Calculated properties

| compound | space group | case | functional | ρ(300 K) [micro-ohm cm] |
|---|---|---|---|---|
| Mo2Ru3Ag2Rh | Amm2 | on the lattice of Mo2Ru3Ir2Rh | r2SCAN | 23 |